Simulation summary

| Compound | Space group | Case | Functional | Remark | Result |
|---|---|---|---|---|---|
| rhombohedral NiMo2Ti | R-3m | - | RPA@r2SCAN | - | formation energy 0.3 eV atom⁻¹ |
| TiMnSb | P4/nmm | - | MACE-MPA-0 (machine-learned potential) | - | formation energy -0.3 eV atom⁻¹ |
| Nb3Se4 | P63/m | - | PET-OMat-S (machine-learned potential) | - | B_0 74 GPa |
| Ti4W5 | P-3m1 | +2% biaxial strain in the (10-10) plane | r2SCAN | - | average volume per atom 16 A^3/atom |
| orthorhombic Al3CuNi4 | Pmmm | - | r2SCAN | - | formation energy -0.5 eV atom⁻¹ |
| SnC14Si | R3m | - | PET-MAD-S 1.6 (machine-learned potential) | without LO-TO splitting | highest optical phonon frequency at Γ 1287 cm^-1 |
| orthorhombic barium platinate | Cmcm | - | r2SCAN0 | - | computed electronic band gap 3.4 eV |
| orthorhombic NiCoFe | Amm2 | - | SevenNet-l3i5 (machine-learned potential) | - | average volume per atom 11 A^3/atom |
| hexagonal Fe5Sc | P6/mmm | sheared by +4.5% between the [1-100] and [11-20] axes | MS-B86bl | - | magnetic moment per atom 1.8 μB per atom |
| Ca5Ir3S12 | P-62m | +0.8% uniaxial strain along [1-100] | optB88-vdW | - | computed electronic band gap 0.0 eV |
| tetragonal Ru3NbTa2 | P4/mmm | under 10 GPa pressure | r2SCAN | - | computed electronic band gap 0.0 eV |
| tetragonal Ir8Fe | I4/mmm | (001) plane strained biaxially by +2% | r2SCAN | - | average volume per atom 14 A^3/atom |
| orthorhombic Zn2SrO3 | Immm | - | PBEsol | - | lowest zone-centre optic mode frequency (negative when imaginary) 85.39 cm^-1; ε_∞ (isotropic average) 4.649; long-wavelength index of refraction (isotropic average) 2.156 |
| hexagonal Fe2Pu | P6_3/mmc | - | PBEsol+SOC | doubtful: the cells may be in different spin or electronic states, so their differences needn't come from the stated change | DOS within ~0.4 eV of E_F 2.226 states/eV per atom |
| tetragonal Al2SSe2 | I4_1md | -2.4% axial strain in the [110] direction | HSE06 | - | computed smallest direct gap 3.592 eV; directionally averaged hole effective mass (harmonic mean) 0.635 m₀; strain energy per atom 0.688 meV per atom; uniaxial tensile stress (negative in compression) -0.316 GPa |
| orthorhombic caesium lead iodide | Cmcm | (001) plane strained biaxially by +1.6% | r2SCAN | - | median photon energy of the optical transitions 5.066 eV; strain energy per atom 1.430 meV per atom; avg. in-plane stress (+ = tension) 0.314 GPa |
| tetragonal InLi2SrGe | I4mm | - | r2SCAN | - | DOS within ~0.2 eV of E_F 0.439 states/eV per atom |
| trigonal MoCl6 | P-31m | under 0.5 GPa pressure | r2SCAN+D3(BJ) | - | electron band mass 0.96 m₀ |
| tetragonal Ni4PtFeMn4 | P4/m | - | PET-OMat-S (machine-learned potential) | - | Voigt–Reuss–Hill shear modulus 36.36 GPa; E_Hill 101.5 GPa; stiffness matrix element C11 241.8 GPa; stiffness matrix element C12 112.2 GPa; stiffness matrix element C13 151.4 GPa; stiffness matrix element C33 164.1 GPa |
| C2H6Cd | P21/c | - | r2SCAN+D3(BJ) | without LO-TO splitting | highest optical phonon frequency at Γ 3129 cm^-1 |
| L12 Co3Ta | Pm-3m | +3% axial strain in the [111] direction | r2SCAN | - | DOS within ~0.2 eV of E_F 0.745 states/eV per atom; avg. Fermi velocity v_F 2.843 10⁵ m/s; strain energy per atom 14.17 meV per atom; uniaxial tensile stress (negative in compression) 12.84 GPa |
| monoclinic Y8ON | C2 | biaxially strained by +3% in the (010) plane, cell otherwise fixed | MS1 | - | DOS within ~0.2 eV of E_F 1.483 states/eV per atom |
| tetragonal magnesium indium selenide | I-4 | - | HSE06+D3 | - | average volume per atom 28 A^3/atom |
| tetragonal Bi2CuAuO2Se2 | P-4m2 | - | WC | doubtful: the gap is so narrow that the bands may be crossed or inverted | computed smallest direct gap 0.228 eV |